Computed values

- Th substituting for Ir at the Σ5 (310)[001] symmetric tilt grain boundary in fcc Ir, one Th atom per 0.23 nm² of boundary, pulled along its normal at 0 K with the lateral lattice held, 44-site bicrystal 3.9 Å across at its narrowest with boundaries 14 Å apart: PBEsol (remark: not checked against measurements) ideal tensile strength change Δσ_max/σ_max(clean GB) -30.9 %